Computed values

1. AlGeSe in R3̄m: DD-r²SCANH with spin-orbit coupling theoretical band gap 1.57 eV
2. Mn₂SnSiO₆ in I4̄2d: r²SCAN+U+rVV10 net magnetic moment 0.00 μB/atom
3. PdIn in P2₁3, (110)-oriented surface: PBEsol surface energy 1.23 J/m2
4. ZnWN₂ in R3m: r²SCAN volume 9.9 Å³/atom